DFT results

r2SCAN predicts that Ga2GeO4 (Ama2) has an rms atomic displacement of gallium per Cartesian direction at 0 K of 0.040 Å, an rms atomic displacement of germanium per Cartesian direction at 0 K of 0.042 Å and an rms atomic displacement of oxygen per Cartesian direction at 0 K of 0.062 Å.
HSE06 with spin–orbit coupling gives electrons in the conduction band of ZnInAlF6 (Imma) a Seebeck coefficient S at T = 300 K and doping concentration 1e+18 cm⁻³ of -602 μV K⁻¹, a Seebeck coefficient S at T = 300 K and doping concentration 1e+19 cm⁻³ of -405 μV K⁻¹, a Seebeck coefficient S at T = 300 K and doping concentration 1e+20 cm⁻³ of -216 μV K⁻¹ and a Seebeck coefficient S at T = 300 K and doping concentration 1e+21 cm⁻³ of -83 μV K⁻¹.